H-terminated Si(100)-(2×1) (one H per dimer atom), etch step H2O2(g) → H2O (near the surface, with no covalent bond to it) + O (on a further Si and a further Si), with the surface's Si-Si parted (the first reaction of H2O2 near the Si-Si dimer bond of (*Si)2(*SiH)SiH; biaxially strained by -2%), simulation cell of 1.14 nm² / r2SCAN+rVV10 / zero-point correction to the activation barrier (from the adsorbed state): -0.04 eV / zero-point correction to the transition-state energy (relative to the separated reactants): -0.02 eV / zero-point correction to the adsorption energy before reaction: 0.03 eV / zero-point correction to the reaction energy (from the separated reactants to the product): 0.01 eV
α-cristobalite SiO2(101) with 4.9 single silanols per nm², reaction Sn-O-H* + SiH3(NiPr2) → Sn-O-SiH3* + HNiPr2 (next cycle's ligand exchange; following O-H* + SnCl4 → O-SnCl3* + HCl and then O-SnCl3* + H2O → O-SnCl2(OH)* + HCl and then O-SnCl2(OH)* + H2O → O-SnCl(OH)2* + HCl and then O-SnCl(OH)2* + H2O → O-Sn(OH)3* + HCl; the grafted Sn is bonded to one O and one OH of the surface), 1.63 nm² cell / r2SCAN+rVV10 (remark: the starting surface has a lower form) / zero-point correction to the activation barrier (from the adsorbed state): 0.03 eV / zero-point correction to the transition-state energy (relative to the separated reactants): 0.05 eV / zero-point correction to the adsorption energy before reaction: 0.02 eV
Br-terminated Ge(100)-(2×1) (one Br per dimer atom), etch step Br2(g) → Br (on a further Ge) + Br (on the site's neighbour Ge and the site's own Ge), with the surface's Ge-Ge (the named bond) parted (the first reaction of Br2 near the Ge-Ge back bond of (*Ge)2(*GeBr)GeBr), simulation cell of 1.28 nm² / r2SCAN+rVV10 / zero-point correction to the activation barrier (from the adsorbed state): -0.01 eV / zero-point correction to the transition-state energy (relative to the separated reactants): 0.00 eV / zero-point correction to the adsorption energy before reaction: 0.01 eV / zero-point correction to the reaction energy (from the separated reactants to the product): 0.02 eV
β-Si3N4(0001) substrate with reactive-site densities of 6.0 NH2/nm² and 6.0 NH/nm², reaction N-H* + VOCl3 → N-VOCl2* + HCl (first ligand exchange), A = 1.50 nm² per surface cell / r2SCAN+rVV10 / zero-point correction to the activation barrier (from the adsorbed state): -0.14 eV / zero-point correction to the transition-state energy (relative to the separated reactants): -0.07 eV / zero-point correction to the adsorption energy before reaction: 0.06 eV / zero-point correction to the reaction energy (from the separated reactants to the separated products): -0.15 eV
H-covered AlN(000-1), reaction AlCH3(g) + H* → AlH(CH3)* (insertion in a surface bond) at a surface N atom, top layer 75% H-covered, surface cell of 1.00 nm² / r2SCAN+rVV10 / zero-point correction to the activation barrier (from the adsorbed state): -0.16 eV / zero-point correction to the transition-state energy (relative to the separated reactants): -0.09 eV / zero-point correction to the adsorption energy before reaction: 0.07 eV / zero-point correction to the reaction energy (from the separated reactants to the product): 0.00 eV
hydroxylated monoclinic HfO2 (-111) with terminal OH, bridging OH and H2O densities of 2.3, 2.3 and 2.3 nm⁻² respectively, reaction O-H* + ZnEt2 → O-ZnEt* + C2H6 (first ligand exchange), A = 1.31 nm² per surface cell / r2SCAN+rVV10 (remark: other bonds change too) / zero-point correction to the activation barrier (from the adsorbed state): -0.14 eV / zero-point correction to the transition-state energy (relative to the separated reactants): -0.12 eV / zero-point correction to the reaction energy (from the separated reactants to the separated products): -0.02 eV